Simulation summary

## Al2 Cu1 Rh1 (space group P4mm, No. 99)
DFT-LDA results
mean density of states in a window of roughly ±0.2 eV centred on EF: 0.418 states/eV per atom
average electron speed at the Fermi level: 4.864 10⁵ m/s

## Cr6GaBi (space group P-6m2)
r2SCAN+rVV10 results
mean density of states in a window of roughly ±0.2 eV centred on EF: 0.846 states/eV per atom
near-EF spin polarization: 47.26 %
highest spin moment of any atom: 1.035 μ_B